Ge at the Σ5 (210)[001] symmetric tilt grain boundary in fcc Cu, most stable interstitial site, one solute atom per 0.86 nm² / r2SCAN (remark: this method missed its lab check) / energy change on moving the solute from a substitutional site in bulk Cu to the segregation site 0.09 eV